First-principles data

r2SCAN run on Ca2Mg4Se3S3 (P2/m), 1 + 1 superlattice finished: formation energy = -1.80 eV per atom
r2SCAN run on BaPtSnGe2 (#107) finished: formation energy = -0.68 eV per atom
HSE06 run on NiSiGe (P4/nmm), 1 + 1 superlattice finished: formation energy = -0.24 eV per atom
LDA run on rhombohedral WS2 finished: formation energy = -1.19 eV per atom [measured: WS2 (hexagonal, P63/mmc): formation enthalpy = -259.4 kJ/mol (298 K)]
PBEsol+D3(BJ) run on AgGa3As2Se2 (#115) (remark: doubtful: it includes the strain energy of another functional's geometry) finished: formation energy = -0.27 eV per atom
PBEsol run on Ge2AsP (Amm2), 1 + 1 superlattice finished: formation energy = 0.01 eV per atom
PET-OMat-S (machine-learned potential) run on Sc3InSe3S3 (#146), superlattice, 1/1 stacking finished: formation energy = -1.42 eV per atom
MS0 run on Ru2CoNi2Al3 (#160) (remark: doubtful: it includes the strain energy of another functional's geometry) finished: formation energy = -0.51 eV per atom
r2SCAN run on La2PdPtGa2N2 (#115), superlattice, 1/1 stacking finished: formation energy = -1.14 eV per atom
r²SCAN+D3(BJ)-ATM run on Pd2AgGa (#123) finished: formation energy = -0.46 eV per atom
SevenNet-0 (machine-learned potential) run on CaPb2Te3 (#71) finished: formation energy = -0.83 eV per atom
PET-OMat-S (machine-learned potential) run on Mg2ZnAs2 (#156) finished: formation energy = -0.46 eV per atom
mBEEF run on Sc6In2CN (#123), superlattice, 1/1 stacking (remark: doubtful: it includes the strain energy of another functional's geometry) finished: formation energy = -1.01 eV per atom
rVV10 run on NbAsP (#10), superlattice, 1/1 stacking (remark: doubtful: it includes the strain energy of another functional's geometry) finished: formation energy = -0.50 eV per atom
r2SCAN run on Zr3Ti3Sn2 (#164), superlattice, 2/2 stacking finished: formation energy = -0.32 eV per atom
r2SCAN run on InBiV2O8 (#13), superlattice, 2/2 stacking finished: formation energy = -2.20 eV per atom